Calculations on the (100) surface plane of HfTaSe₄ in C2/m with r2SCAN yield an adsorption energy of H by r2SCAN of 0.73 eV, an adsorption energy of Cl by r2SCAN of 1.02 eV and an adsorption energy of H less that of Cl by r2SCAN of -0.29 eV.
Calculations on the (101̄1) surface plane of MnCo₃Si₄ in R3 with r2SCAN yield an adsorption energy of H by r2SCAN of -0.47 eV, an adsorption energy of S by r2SCAN of -1.28 eV and an adsorption energy of H less that of S by r2SCAN of 0.82 eV.
With r2SCAN, we obtain for the (001) surface plane of stannite-type Cu₂CdGeTe₄ an adsorption energy of H by r2SCAN of 0.92 eV, an adsorption energy of S by r2SCAN of 0.67 eV and an adsorption energy of H less that of S by r2SCAN of 0.25 eV.
Calculations on the (001) surface plane of MgHf₂ in I4/mmm with r2SCAN yield an adsorption energy of H by r2SCAN of -0.89 eV, an adsorption energy of N by r2SCAN of -4.18 eV and an adsorption energy of H less that of N by r2SCAN of 3.29 eV.
With r2SCAN, we obtain for the (101̄0) surface plane of InMo₃Te₃ in P6₃/m an adsorption energy of H by r2SCAN of 0.48 eV, an adsorption energy of N by r2SCAN of 1.03 eV and an adsorption energy of H less that of N by r2SCAN of -0.558 eV.
With r2SCAN, we obtain for the (011) surface plane of YPdAg in Cmcm (slab: large) an adsorption energy of H by r2SCAN of -0.612 eV.
With r2SCAN, we obtain for the (010) surface plane of Hf₃Fe₂Si₃ in Cmcm an adsorption energy of H by r2SCAN of -0.55 eV, an adsorption energy of N by r2SCAN of -1.66 eV and an adsorption energy of H less that of N by r2SCAN of 1.11 eV.
With r2SCAN, we obtain for the (110) surface plane of B2 ruthenium monosilicide an adsorption energy of H by r2SCAN of -0.203 eV.